Simulation summary

stannite Cu2CdGeSe4 (space group I-42m), P substituting for Se, 1 in 16; HSE06 hybrid DFT (remark: doubtful: it includes the strain energy of another functional's geometry); substitution energy 1.55 eV
monoclinic Y3Ag3Ga8 (space group C2/m, no. 12), Y-site Ca (CaY) (17-fold site), sublattice concentration 1/6; PET-MAD-S 1.6 (machine-learned potential); substitution energy 0.39 eV